Computed values

Within r2SCAN-D4//ωB97X-D3(BJ), the reaction SnClBr3(g) + e⁻ → SnBr3(g) + Cl⁻(g) (remark: not checked against measurements) is found to have a thermochemical threshold energy at 0 K of -0.19 eV.
Within r2SCAN-D4//ωB97X-D3(BJ), the gas-phase dissociative electron attachment e⁻ + InMe(OMe) → InMe⁻ + OCH3 (remark: not checked against measurements) is found to have a thermochemical threshold energy at 0 K of 1.60 eV.
the gas-phase dissociative electron attachment e⁻ + Ir(EtCp)(cod) → Ir(EtCp)⁻ + cod (cod: 1,5-cyclooctadiene) was studied in PBE0-D3(BJ)//ωB97X-D3(BJ) (remark: not checked against measurements), where its thermochemical threshold energy at 0 K equals 4.28 eV.
Within B2GP-PLYP-D3(BJ)//ωB97X-D3(BJ), the gas-phase dissociative ionization e⁻ + FeCpCl(CO) → FeCl(CO) + Cp⁺ + 2 e⁻ (remark: not checked against measurements; a ground state's spin is unsure; spin-contaminated) is found to have a thermochemical threshold energy at 0 K of 10.96 eV.